r²SCAN (PySCF) predicts that the B(OH) insertion step at the H3Ge–OH bond has an activation barrier for insertion of 4.23 kJ/mol. ωB97M-V (Psi4) gives the Si(OH)2 insertion step at the H3Si–SiH3 bond an activation barrier for insertion of 124.06 kJ/mol, a reaction energy E_rxn of -90.96 kJ/mol and a singlet-triplet energy difference of the attacking reactant of 302.85 kJ/mol. DFT-r2SCAN gives a Σ5(310) grain boundary in Mo with O for its roomy atom, in a 2-fold cell an E_seg per defect of -1.18 eV and an excess volume V_ex of 0.485 angstrom. the mean of r²SCAN and BEEF-vdW gives O/Ru(1 ML)/Re(0001) (30 L O2 dosed at 400 K) (remark: a saddle wasn't confirmed) an adsorption energy of the last O atoms added of -1.99 eV and an average E_ads of O of -2.49 eV. kinetic Monte Carlo on BEEF-vdW (VASP) predicts that oxygen on Ir(111), after 30 L of O2 at 200 K has an O_ads coverage of 0.51 ML. DFT-HSE06 predicts that S hopping along O-Si⁴⁺-S(for O) in amorphous SiO2, model B (around 31: Si-O-Si 128° and 130°) has a migration barrier height ΔE_m of 0 eV. r²SCAN (our DFT code, free layers: 2, k points: 12, layers: 4) predicts that the O-covered Cu–Ru–Cu(111) surface under a strain of +2.7% has an O adatom adsorption energy (1/4 ML) of -2.50 eV and a differential E_ad of O (θ from 1/4 to 1/2 ML) of -0.52 eV. BEEF-vdW (VASP, free layers: 3, k points: 12, layers: 7) predicts that oxygen on a monolayer of Ta on Nb(110) has an O adatom adsorption energy (1/4 ML) of -4.81 eV, a differential E_ad of O (θ from 1/4 to 1/2 ML) of -4.58 eV and an adsorption energy of oxygen on increasing the coverage from 1/2 to 1 ML of -3.80 eV. a tunnelling model on HSE06+SOC gives substitutional B on Ge site 3, coordinated by 1 Ti, 2 Ge and 1 Si, in atomic layer 1 of the Si0.5Ge0.5/amorphous Ti0.33(Si,Ge)0.67 interface (sample 2) a log base 10 of the area-specific contact resistance in Ω cm² of -8.81. r²SCAN (VASP, unrelaxed, k points: 4) predicts that Al_Si at the a-Ti0.50(Si,Ge)0.50/Si0.5Ge0.5 contact (sample 3, plane 2, site 2, neighbours: 2 Ge, 2 Si) has a ΔE_seg (bulk reference) of -0.38 eV and an electron Schottky barrier shift Δφ_Bn of 0.330 eV. MP2 (Psi4) gives the GeH(OH) insertion step at the H3Si–NH2 bond a binding energy E_b of the complex of 54.52 kJ/mol. HSE06 (VASP, on relaxed structures, hybrid on mesh: True) gives silicon diffusion via Si⁰-Si²⁺-O at the model A SiO2/Si(001) interface (entry 22, Si-Si bond length 2.38 Å, Si-O-Si bond angle 139°) a ΔE_f referenced to the same atom in the Si crystal of 3.93 eV. r²SCAN (VASP, free layers: 3, k points: 12, layers: 7) gives the O/Pd(111) system at an applied strain of +5% an O adatom adsorption energy (1/4 ML) of -1.71 eV. r²SCAN (VASP) gives O/Ru(1 ML)/Pt(111) (260 L O2 dosed at 200 K) an adsorption energy of the last O atoms added of -2.17 eV and an average E_ads of O of -2.69 eV. the mean of r²SCAN and BEEF-vdW predicts that an oxygen adlayer on Ta(110) has an O adatom adsorption energy (1/4 ML) of -5.02 eV, a differential E_ad of O (θ from 1/4 to 1/2 ML) of -4.86 eV, an adsorption energy of oxygen on increasing the coverage from 1/2 to 1 ML of -4.05 eV, a Δφ(θ = 1/4 ML) of -0.35 eV, a frequency of the oxygen vibration normal to the surface at 1/4 ML coverage of 477 1/cm and a ΔE_swap of the top two layers with O adsorbed of 0.00 eV atom⁻¹. CCSD(T) (PySCF, basis: cc-pV(T+d)Z, threshold: 3e-05) gives the insertion of SiF(OH) into H3Si-OH an activation barrier for insertion of 38.59 kJ/mol. LDA (VASP, on a learned potential's structure, mesh ang: 32) gives a Σ11(113) grain boundary in Ir with substitutional Si at the loose site an E_seg per defect of -0.25 eV and a grain-boundary energy γ_GB of 0.3 J m⁻². BEEF-vdW (VASP, hop ceiling: 0.1) gives the O/Co(0001) system after a total O2 exposure of 30 L at T = 400 K an adsorption energy of the last O atoms added of -2.04 eV and an average E_ads of O of -2.28 eV. r²SCAN (our DFT code, on a learned potential's structure) gives a Σ3 (110) twist grain boundary in Cu with a vacancy at the tight site a RA of 0.14 fΩ m². r²SCAN (our DFT code, four layers) predicts that O/Ti(1 ML)/Ir/Pd(111) (ε = +1.4%) has an O adatom adsorption energy (1/4 ML) of -7.01 eV. BEEF-vdW (VASP, free layers: 3, layers: 6, vacuum ang: 20) gives O2 on O-covered Zr(0001) (θ_O = 1/2 ML) an O2 dissociation barrier height of 0.00 eV, a dissociative chemisorption energy ΔE_diss of O2 of -10.47 eV and a surface work function (WF) before interaction with the incident O2 of 4.36 eV. BEEF-vdW (VASP, free layers: 2, k points: 12, layers: 4) predicts that O2 on a single ruthenium adlayer on the (0001) face of technetium with 1/4 of a monolayer of chemisorbed oxygen has an O2 dissociation barrier height of 0.00 eV, a dissociative chemisorption energy ΔE_diss of O2 of -3.82 eV and a surface work function (WF) before interaction with the incident O2 of 5.27 eV. r²SCAN (our DFT code) gives O* on the Os(0001)-supported Rh monolayer with +1.6% applied strain an O adatom adsorption energy (1/4 ML) of -2.05 eV and a Δφ(θ = 1/4 ML) of 0.52 eV. DFT-r2SCAN predicts that a Σ13(510) grain boundary in Cu with substitutional S at the loose site has an excess volume V_ex of 0.800 angstrom and a RA of 0.557 fΩ m².